DFT results

Within r2SCAN, the (001) facet of CuCo2Te (P4mm, No. 99) is found to have a surface energy per unit area of 0.07 J m-2.
Within r2SCAN, the (211) facet of TiScN (F-43m, No. 216) is found to have a surface energy per unit area of 2.05 J m-2.